First-principles data

r²SCAN gives W-for-Si substitution at the (103)[010] symmetric tilt grain boundary in WSi2 with the C11b structure (1 antisite/1.00 nm²) (remark: not checked against measurements) a ΔE_seg (free surface) for an antisite atom moving from a bulk WSi2 substitutional site to its lowest-energy site on either fracture surface, negative if bound of -2.61 eV.
r²SCAN gives P occupying Si sites at the coincidence-lattice interface of tetragonal WSi2(110) against N-terminated TiN(111) (one solute atom per 0.71 nm², with TiN strained 1.2% and 0.4% to fit a 4:9 surface-cell match at 0.2° rotation) (remark: not checked against measurements; an idealized interface, with no sites tried inside the TiN; the fracture surfaces are metastable) a fracture-surface segregation energy of a substitutional solute relative to bulk WSi2, solute on the WSi2 side (negative if bound) of -1.84 eV.